Formula, Case, Theory, Remark, Result
unsupported (110) nanosheet comprising 8 cationic layers of orthorhombic Pca21-HfO2, "polar along c, each face carrying 2 × 2 F in place of 2 O per 36 Å²", r2SCAN+rVV10, not checked against measurements; the k-mesh can miss a band edge, average ionization potential of the two surfaces 9.76 eV; Eea averaged over the two sides 4.67 eV; theoretical energy gap (counting any surface states) 5.09 eV
"freestanding (11-20)-oriented film of wurtzite AlN (P63mc, 10 cation layers thick)", 1 NH3 adsorbed on each surface per 27 Å² cell, r2SCAN+rVV10, the same calculation in HSE06 missed its lab check; sensitive to the arrangement of H; the k-mesh can miss a band edge, ionization energy from the bulk VBM averaged over both surfaces 5.94 eV
a free-standing (111) film of 5 cation layers cut from polar orthorhombic (Pca21) Hf0.5Zr0.5O2, "polar axis c, Hf and Zr in alternate planes, with 2 × (F⁻ added on the positive face and O replaced by F on the negative face) per 45 Å² cell", one-shot HSE06 on r2SCAN+rVV10 orbitals and geometries, this method missed its lab check; it may have no barrier to the lower form; only metastable; the k-mesh can miss a band edge, ionization energy from the bulk VBM at the positive polar surface 7.46 eV; bulk-referenced IP on the negative side of the polarization 7.34 eV
a free-standing (001) film of 6 cation layers cut from monoclinic (P21/c) ZrO2, with 1 H2O taken up on each face per 27 Å² cell, one-shot HSE06 on r2SCAN+rVV10 orbitals and geometries, this method missed its lab check; sensitive to the arrangement of H; the k-mesh can miss a band edge, ionization energy from the bulk VBM averaged over both surfaces 7.80 eV
"6-cation-layer α-Al2O3(11-20) slab (corundum, R-3c) in vacuum", "both surfaces with 2 × (2 F in place of one O) per 36 Å² cell each, indexed to a 4.8 Å × 4.8 Å × 13.0 Å cell", r2SCAN+rVV10, the same calculation in HSE06 missed its lab check; the k-mesh can miss a band edge, ionization energy from the bulk VBM averaged over both surfaces 9.64 eV
unsupported (112) thin film of I41/amd anatase TiO2 with a thickness of 6 metal-atom layers, 2 H2O adsorbed on each surface per 29 Å² cell, one-shot HSE06 on r2SCAN+rVV10 orbitals and geometries, not checked against measurements; sensitive to the arrangement of H; the k-mesh can miss a band edge, average ionization potential of the two surfaces 7.30 eV
a free-standing (101) film of 6 cation layers cut from tetragonal (P42/nmc) ZrO2, "indexed on a 3.6 × 3.6 × 5.2 Å cell, bare, doped with 1 La for Zr and 1 interstitial H per 45 Å² cell, dopants in the second cation layer", one-shot HSE06 on r2SCAN+rVV10 orbitals and geometries, not checked against measurements; the k-mesh can miss a band edge, vacuum level on the side nearer the dopants minus the valence band edge energy 7.78 eV; far-side ionization potential (IP) 7.76 eV; electron affinity of the surface near the dopants 2.47 eV; electron affinity (EA) at the face farther from the dopants 2.46 eV; theoretical energy gap (counting any surface states) 5.30 eV